DFT results

Co-Pd-Ni compound Co3PdNi2 (space group P3m1, trigonal)
functional: MACE-MPA-0 (machine-learned potential)
frequency of the lowest Γ-point optical mode (negative values denote imaginary frequencies): 72.93 cm-1

hafnium indium nitride (Hf6InN) (space group R-3, rhombohedral)
functional: PBEsol
frequency of the lowest Γ-point optical mode (negative values denote imaginary frequencies): 56.38 cm-1

W-Ru-Al compound WRu2Al (space group Fm-3m, cubic)
functional: PET-MAD-S 1.6 (machine-learned potential)
frequency of the lowest Γ-point optical mode (negative values denote imaginary frequencies): 133.9 cm-1

Mn-Ga-Al compound Mn4GaAl (space group Cmmm, orthorhombic)
functional: PBEsol
frequency of the lowest Γ-point optical mode (negative values denote imaginary frequencies): 201.1 cm-1

MoGaO4 (space group I41md)
functional: PBEsol
frequency of the lowest Γ-point optical mode (negative values denote imaginary frequencies): 111.3 cm-1

SrZnSn2 (space group P21/m)
functional: PBEsol
frequency of the lowest Γ-point optical mode (negative values denote imaginary frequencies): 51.77 cm-1

V-W-Mn compound V4W3Mn (space group P4/mmm, tetragonal)
functional: PET-OMat-S (machine-learned potential)
frequency of the lowest Γ-point optical mode (negative values denote imaginary frequencies): 59.00 cm-1

Ru-Rh-Pt compound RuRh4Pt4 (space group I4/mmm, tetragonal)
functional: PET-OMat-S (machine-learned potential)
frequency of the lowest Γ-point optical mode (negative values denote imaginary frequencies): 97.27 cm-1